At the HSE level, the (001) AuLaPd2 surface (space group Pmma) (6.8-Å-thick slab) shows a density of states within about 0.2 eV of the Fermi level of 0.448 states/eV per atom.
At the DFT-LDA level, a neutral missing Te atom (VTe) (site 1 of 3) in ordered GeSe0.25Te0.75 (space group Cm) (32 atoms per supercell, pure elements as reference) (remark: doubtful: it includes the strain energy of another functional's geometry) shows a formation energy of 2.33 eV.
At the HSE level, N4YZr3 (space group Cmmm) shows a density of states within about 0.4 eV of the Fermi level of 0.237 states/eV per atom.
According to DFT-LDA, substitutional Sn on the C site (SnC) (site 1 of 3) in C3Ge7Si4 (space group Cm) (site fraction 1/9) has a density of states within about 0.4 eV of the Fermi level of 0.067 states/eV per atom.
At the MACE-MPA-0 (machine-learned potential) level, Cu2ZnHg3B2Se8 (space group C2) shows a transverse speed of sound in a polycrystal of 1.762 km/s and an elastic Debye temperature of 208.3 K.
According to r²SCAN, the (001) BRh2 surface (space group Pnnm) (9.4-Å-thick slab) has a density of states within about 0.2 eV of the Fermi level of 0.987 states/eV per atom.
At the r²SCAN level, a neutral missing N atom (VN) in Ge3NTi5 (space group P63/mcm) (36 atoms/cell) shows a density of states within about 0.4 eV of the Fermi level of 0.586 states/eV per atom.
At the vdW-DF-C09 level, IrO4W (space group I41md) (remark: doubtful: it includes the strain energy of another functional's geometry) shows an energy of mixing from IrO2 and WO2 in the P42/mnm structure of 25.20 meV/atom.
According to GGA-PBEsol, a neutral missing Sc atom (VSc) in AuO3Sc (space group Cmmm) (30 atoms per supercell, pure elements as reference) has a formation energy of 12.18 eV.
According to GGA-PBEsol, the (100) F6SrTe surface (space group C2/m) (4.5-Å-thick slab) has a surface energy of 0.30 J/m².
At the r2SCAN+SOC level, a 2D form of ordered BiSbSe0.5S0.5Te2 (remark: doubtful: it includes the strain energy of another functional's geometry) shows a formation energy of -0.19 eV per atom.
At the HSE12s level, Au2Bi3 (space group P63/mmc) shows a density of states within about 0.4 eV of the Fermi level of 0.338 states/eV per atom.
At the HISS level, substitutional Pb on the Au site (PbAu) (site 2 of 3) in Au3O6Sc (space group P-1) (doped with 4.76% lead) shows a calculated gap between filled and empty levels of 1.584 eV, a net spin moment of the cell of 1 μB and a largest spin moment on one atom of 0.160 μB.
According to r2SCAN-L, a neutral missing Al atom (VAl) (next to 8 Al, 1 Mo and 3 Ta) in Al8CuMoTa (space group Cm) (33 atoms/cell) has a density of states within about 0.4 eV of the Fermi level of 0.322 states/eV per atom.
According to r2SCAN+rVV10, substitutional Mg on the Ag site (MgAg) in AgCo2Cu2 (space group R-3m) (site fraction 1/7) has a density of states within about 0.4 eV of the Fermi level of 0.544 states/eV per atom, a spin polarisation near the Fermi level of -50.42 % and a largest spin moment on one atom of 1.953 μB.
According to SOGGA11, S2Se3TeZr3 (space group P1) (remark: doubtful: it includes the strain energy of another functional's geometry) has a formation energy of -1.38 eV per atom.
According to r²SCAN, substitutional Re on the Mn site (ReMn) in AgAl2Mn (space group P4/mmm) (site fraction 1/8) has a lattice constant a of 2.818 Å, a lattice constant c of 7.543 Å, a mean distance from the doped site to its 12 nearest neighbours of 2.706 Å and a change in volume per atom of 0.150 %.
According to PBEsol+DMFT, substitutional Se on the Te site (SeTe) (next to 3 Cr and 1 Mn) in Cr3Mn3Te8 (space group R-3m) (site fraction 1/16) has a largest lasting moment of a d shell in the paramagnet of 4.215 μB and a largest instantaneous moment of a d shell of 4.277 μB.
According to r²SCAN, a neutral missing Zn atom (VZn) (site 2 of 2) in GaRh4TiZn2 (space group P4/mmm) (32 atoms per supercell, pure elements as reference) has a formation energy of 2.70 eV.
At the HSE level, the (110) CsSe3V surface (space group C2221) (6.5-Å-thick slab) (remark: doubtful: it includes the strain energy of another functional's geometry) shows a surface energy of 0.10 J/m².
At the DFT-LDA level, the neutral C interstitial (C_i) in Cu2Mg4Y (space group R-3m) (28 atoms per supercell, pure elements as reference) (remark: doubtful: it includes the strain energy of another functional's geometry) shows a formation energy of 1.16 eV.
At the HSE12s level, substitutional As on the S site (AsS) in potassium hydrosulfide (space group Cmcm) (site fraction 1/8) shows a calculated widest gap near the Fermi level of 1.678 eV, a calculated gap between filled and empty levels of 1.310 eV, a net spin moment of the cell of 1 μB and a largest spin moment on one atom of 0.389 μB.
According to PET-OMat-S (machine-learned potential), BaNi3 (space group R-3m) has a volume of 19.7 Å³ per atom.
According to r²SCAN, Sn substituting for Zr (17-fold site) in Zr5Ga3O (space group P63/mcm) (1 in 20) has a lattice constant a of 8.080 Å, a lattice constant c of 5.733 Å, a mean distance from the doped site to its 2 nearest neighbours of 2.773 Å and a change in volume per atom of 0.646 %.